First-principles data

| Formula | System | Method | Remark | Core-level Ta 4f7/2 binding energy (from the Fermi level, calibrated to one measured line) [eV] | Core-level Ta 4f7/2 binding-energy shift (relative to the substrate's own line) [eV] |
|---|---|---|---|---|---|
| clean Ta(110) | surface Ta atom (bonded to 10 Ta, and to Ta of the adsorbate; 0.3 Å below the adsorbate-free surface's top heavy atom) beside the adsorbed product of the step TaCl5 → TaCl4* + Cl*, θ = 0.81 nm⁻² | PBEsol ΔSCF on r²SCAN+rVV10 geometries | its lab check passed, but had no case like this; the product may have lower forms | 21.34 | -0.23 |